{"formula": "MgCp2 adsorbed on bare Ir(111)", "case": "coverage 0.98 per nm², intact", "xc": "r²SCAN+rVV10", "remark": "this method missed its lab check; partly dissociated, with a bond stretched by over 18%", "adsorption energy, defined as E(adsorbate/surface) − E(surface) − E(free adsorbate) [eV]": -2.09}
{"formula": "N dopant at the O site of amorphous In-Zn-O with cation ratio In:Zn = 2:1", "case": "site: O, original coordination: 4 In (2.05, 2.10, 2.20, 2.34 Å)", "xc": "HSE06 (relaxed in HSE06)", "remark": "a learned potential made the glass; not checked against measurements, and a related check on crystals missed; one site in one model", "correlation energy U [eV]": -0.40}